Calculated properties

crystal, system, theory, mean bond length from Pd to the ligand's ring N [Å], mean bond length from Pd to hydroxide [Å], mean bond length from Pd to water [Å], number of hydrogen bonds donated to the outer waters, number of hydrogen bonds accepted from the outer waters
aqueous-phase [Pd(CH2N5)(CH3N5)(OH)(H2O)], "square planar, singlet, ligand bound by 2 ring N, protonated at ring N; ligand, in any protonation state: 5-aminotetrazolate", B3LYP-D4/C-PCM with 12 explicit outer waters, 2.034, 1.996, 2.088, 4, 4